Crystal & Symmetry & Theory & Result & measured \\
\hline
Sr2RhIr3 & R-3m, No. 166 & DFT (r2SCAN) & theoretical bandgap 0.00 eV & - \\
NaNi2MnO6 & Cm, No. 8 & a learned potential, on a structure that the potential relaxed and DFT didn't & volume of the MLFF-optimized structure without DFT optimization 11.27 Å^3/atom; formation energy from a machine-learning potential on its own relaxed structure without DFT relaxation -1.361 eV atom⁻¹; MLP-predicted formation energy with respect to competing phases for a structure relaxed by the MLP only, without DFT 61 meV per atom & - \\
silicon-doped AlSb containing 4 mol% GaSb, with a dopant concentration of 10^19.5 cm⁻³, after growth in 10^−3 bar of hydrogen at 450 °C and anion share 0.5 followed by annealing at 350 °C & - & VASP (PBEsol) & log₁₀ of the hole density in cm⁻³ 19.40; acceptor transition level relative to the VBM 0.0278 eV; log10 of the compensating charge density in e/cm³ 18.52; chemical-potential supersaturation 0.290 eV & - \\
NaGaO2 (sodium gallate) & R-3m, No. 166 & DFT (r2SCAN) & magnetic moment per atom 0.00 μB per atom & - \\
B2 ScCu & Pm-3m & DFT (r2SCAN) & magnetic moment per atom 0.00 μB per atom & - \\
Tl5OBr3 & I4/mcm & r²SCAN+rVV10 & formation energy from the elements -0.79 eV atom⁻¹ & - \\
Ni3Ga4 & Ia-3d, No. 230 & DFT (r2SCAN) & theoretical bandgap 0.00 eV & - \\
Li2SO4 & I-42d & DFT (LDA) & formation energy from the elements -2.19 eV atom⁻¹ & Li2SO4 (β, P21/c): formation enthalpy -343.33 kcal/mol \\
Hf4Ni5Sn4 & P-43m, No. 215 & DFT (r2SCAN) & mean atomic volume 17.6 Å^3/atom & - \\
Mo3S6I2 & P-62m, No. 189 & r²SCAN+D4 & magnetic moment per atom 0.00 μB per atom & - \\
SmNiGa2 & Cmmm, No. 65 & DFT (r2SCAN) & formation energy from the elements -0.70 eV atom⁻¹ & - \\
(111)-oriented CsBeBN2 surface & Fmmm, No. 69 & r²SCAN+rVV10 & E_surf 0.50 J/m² & - \\